Simulation summary

r²SCAN+rVV10 predicts that a polar tetragonal (P4mm) KNbO<sub>3</sub>(001) slab between the (001) faces of two short-circuited gold electrodes (16 cation planes thick, ending in NbO2 below and KO above, fcc Au strained to fit the film, abrupt single-domain model, polarized toward the top interface, at the interface that the polarization points away from) (remark: not checked against measurements) has a Nb(film)–Au(electrode) contacts per unit interface area of 6.3 per nm², a closest Nb(film)···Au(electrode) contact of 3.02 Å and an avg. contact length, film Nb to electrode Au of 3.02 Å.